DFT results

amorphous HfO2 with 6.7 OH per nm², HfI4 adsorbed, 1.19 nm² cell
functional: transition-state theory on optB88-vdW//r2SCAN+rVV10
remark: not checked against measurements; one patch of a glass that a learned potential made
Arrhenius activation energy Ea,des for desorption of the intact molecule, T = 250 °C: 2.54 eV
log10 of the rate coefficient for molecular desorption in s⁻¹ at 150 °C: -12.1
log10 of the rate coefficient for molecular desorption in s⁻¹ at 250 °C: -6.3
log10 of the rate coefficient for molecular desorption in s⁻¹ at 350 °C: -2.4
log10 of the rate coefficient for molecular desorption in s⁻¹ at 450 °C: 0.4